DFT results

compound & system & functional & remark & core-level As 3d binding-energy shift (relative to the perfect crystal) [eV] \\
\hline
gallium(III) arsenide (GaAs) & Li atom occupying a Ga lattice site, charge -2, atom: As with 3 Ga at 2.40 to 2.41 Å and 1 Li at 2.42 Å, 2.4 Å from the defect & HSE06 ΔSCF on r2SCAN geometries & such values missed their lab check; one k-point can split like atoms by about 0.3 eV & -1.09 \\